Computed values

Within HSE, Ir4Zn3Si in I4/mmm, No. 139 is found to have a volume of 13.3 Å³ per atom.